LaMg2Ga2 (P4/mmm) was studied in r2SCAN, where its electronic density of states at the Fermi level N(EF) equals 0.49 per eV per atom.

Within r2SCAN, MoMnP (P2_1/m) is found to have an electronic density of states at the Fermi level N(EF) of 0.57 per eV per atom.

LaRh4Sn6 (I-42m) was studied in r2SCAN, where its electronic density of states at the Fermi level N(EF) equals 0.34 per eV per atom.

Within r2SCAN, Cr3Sn2Se6 (C2/m) is found to have an electronic density of states at the Fermi level N(EF) of 0.32 per eV per atom.

La3YAl4 (P4/mmm) was studied in r2SCAN, where its electronic density of states at the Fermi level N(EF) equals 0.29 per eV per atom.

YGa2Ge (P4/mmm) was studied in r2SCAN, where its electronic density of states at the Fermi level N(EF) equals 0.39 per eV per atom.

La2CuAg3Sn4 (P-4m2) was studied in r2SCAN, where its electronic density of states at the Fermi level N(EF) equals 0.38 per eV per atom.

Within r2SCAN, NbV2WMo5 (Cmc2_1) is found to have an electronic density of states at the Fermi level N(EF) of 0.54 per eV per atom.